We ran r2SCAN+D3(BJ)+SOC on the Ta (0001) surface [P63/mmc] (slab thickness = 9.3 Å) and found that its surface energy γ is 4.12 J m-2. In experiments on Ta (bcc, Im-3m), the mean surface energy is 2.8 J/m².

We ran HSE06 on Ba2SrIn3Sn3H3 [R3] and found that its calculated energy band gap is 0.87 eV.

When the FePd3Cu (001) surface [Cmcm] (slab thickness = 3.9 Å) is calculated with PBEsol, the magnetic moment is 0.88 μB/atom.

We ran r²SCAN on a neutral vacancy on the O sublattice (V_{O}) in SrRhCoO6 [P312] (27 atoms per supercell) (remark: doubtful: the average over energy may be far from the value at the Fermi level itself, and can even change the other way) and found that its average DOS within approximately ±0.4 eV of the Fermi level is 0.381 states/eV per atom and its spin polarization near E_F is -47.40 %.

When the InAlN2 (100) surface [Pna21] (slab thickness = 8.6 Å) is calculated with HSE12s, the calculated E_g^dir is 2.335 eV. Measurements on Al0.5In0.5N (alloy, wurtzite, P63mc) find an optical gap of 2.56 eV (film, sputtered on sapphire, degenerate n-type 10^20-10^21 cm-3, Burstein-Moss shifted).

We ran PBEsol on AuIn6Bi2 [P2/m] and found that its average DOS within approximately ±0.2 eV of the Fermi level is 0.429 states/eV per atom.

We ran HSE06 on a neutral Rh-on-Zn antisite (next to 12 Zn) in RhZn7 [Fm-3m] (32-atom cell) and found that its average DOS within approximately ±0.4 eV of the Fermi level is 0.305 states/eV per atom.

We ran r2SCAN+rVV10 on PdPtSi2S6 [Cm] and found that its heat of formation is -0.69 eV/atom.

We ran PBEsol on Al4CS4 [Cmc21] and found that its heat of formation is -0.77 eV/atom.

We ran HSE06 on the (001) surface of Cu2RhSe4 [P2/m] (17.1 Å film) and found that its calculated energy band gap is 0.00 eV.

When a neutral vacancy on the Au sublattice (V_{Au}) (9-fold site) in SrAu6Ga2 [C2/m] (36-atom supercell, referenced to the pure elements) is calculated with r²SCAN, the E_f is 0.59 eV.

When B on the C site (B_{C}) in Y2MnAuC [P4/mmm] (1/6 substitution) is calculated with HSE06, the total spin moment per cell is 0.001 μ_B and the maximum local spin moment is 3.524 μ_B.

We ran PET-OMat-S (machine-learned potential) on SrCo2N2 [I4/mcm] and found that its V/N is 15.5 Å3/atom.

We ran PBEsol on the TiPd4 (110) surface [I4/m] (slab thickness = 8.7 Å) and found that its surface energy γ is 1.96 J m-2.

We ran HSE06 on TaPtSi [Pnma] and found that its V/N is 15.0 Å3/atom.

We ran HSE06 on Rb8Ag4As4SeS15 [P1] and found that its calculated widest band gap in the vicinity of the Fermi level is 2.596 eV and its calculated gap between the highest occupied and lowest unoccupied levels is 2.596 eV.

When Cd on the In site (Cd_{In}) in Np2Pd2In [P4/mbm] (1/6 substitution) is calculated with rVV10 (remark: not the ground state), the maximum local spin moment is 3.416 μ_B.

When Cu on the Ru site (Cu_{Ru}) in modified-fluorite RuO2 (1/8 substitution) is calculated with SG4, the substitution energy E_sub is 1.77 eV.

When the ilmenite-type CaSnO3 (10-11) surface (slab thickness = 4.5 Å) is calculated with r²SCAN, the surface energy γ is 1.06 J m-2.

When Pb on the Sb site (Pb_{Sb}) in Zr3Ti3GaSb2 [P-62m] (1/6 substitution) is calculated with r²SCAN, the lattice constant a is 7.273 Å, the length of lattice vector c is 3.937 Å, the average distance from the impurity site to the 9 nearest atoms is 2.955 Å and the relative change in volume per atom is 0.614 %.

When a neutral native Cr interstitial (Cr_{i}) in AuInCr4S8 [F-43m] (28-atom supercell, referenced to the pure elements) is calculated with PET-OMat-S (machine-learned potential), the E_f is 1.77 eV.

When the (110) surface of Ta5Mn4Fe [P4/mmm] (6.4 Å film) is calculated with PBEsol, the magnetic moment is 0.29 μB/atom.

We ran PBEsol on Pt on the Ir site (Pt_{Ir}) in Ir2Rh7 [P-31m] (1/6 substitution) and found that its average DOS within approximately ±0.4 eV of the Fermi level is 1.275 states/eV per atom.

We ran r²SCAN on a neutral vacancy on the Th sublattice (V_{Th}) in ThPdPb [F-43m] (24-atom supercell, referenced to the pure elements) (remark: doubtful) and found that its E_f is 4.76 eV.

We ran PBEsol on Lu2HfIn5 [Cmmm] and found that its longitudinal wave velocity of the polycrystalline aggregate is 3.532 km/s, its transverse wave speed c_T in a polycrystalline solid is 1.958 km/s and its θ_D from elastic constants is 229.4 K.

When Te on the Sb site (Te_{Sb}) (site 6 of 8) in In2Ga3Al3Sb8 [P1] (1/16 substitution) is calculated with r2SCAN+D3(BJ) (remark: doubtful: it includes the strain energy of another functional's geometry), the substitution energy E_sub is 0.30 eV.

When Sr2Mg2SiGe [P4mm] is calculated with MVS, the average DOS within approximately ±0.4 eV of the Fermi level is 0.048 states/eV per atom.

We ran v2-sregTM on the Mg3Y3PdCu2 (10-10) surface [P-62m] (slab thickness = 12.8 Å) and found that its electron work function is 3.22 eV.

We ran r²SCAN on the SrNi2Ge (11-20) surface [R-3m] (slab thickness = 4.1 Å) and found that its average DOS within approximately ±0.2 eV of the Fermi level is 0.404 states/eV per atom.

When Fe on the Ru site (Fe_{Ru}) in MgRuNi2C [P4/mmm] (1/6 substitution) is calculated with r2SCAN+rVV10, the substitution energy E_sub is 0.60 eV.

We ran r²SCAN on the MgYAl4 (100) surface [Immm] (slab thickness = 8.9 Å) and found that its mean nearest-neighbour (NN) spacing is 2.794 Å, its vertical distance between the film's topmost and bottommost nuclei is 6.969 Å and its shortest interatomic distance is 2.647 Å.

When a neutral vacancy on the W sublattice (V_{W}) (next to 6 Se) in W3Se2Te4 [P-6m2] (36-atom supercell, referenced to the pure elements) is calculated with r2SCAN+rVV10, the E_f is 4.53 eV.